r²SCAN gives Ag5AsSe6 (space group C2/m, #12) a lightness (L*) of 64, a CIELAB red-green coordinate a* of 0.00, a CIE b* of -9 and a CIELAB chroma C* of 9.

r²SCAN gives Ba2Ga3Al6 (space group P-62m, #189) a V/N of 22.5 Å³/atom.

r²SCAN predicts that ScHf2Zr8 (space group P-1, #2) has a V/N of 23.4 Å³/atom.

r2SCAN+rVV10 predicts that C22H24N6O12Zn2 (space group P-1, #2) has a shear elastic modulus of 10.4 GPa, a Young's modulus E of 27.2 GPa, a Poisson's ratio (μ) of 0.31, a crystallographic density D_x of 1.92 g/cm³, a bulk modulus (K) of 18.5 GPa and a universal elastic anisotropy index of 4.8.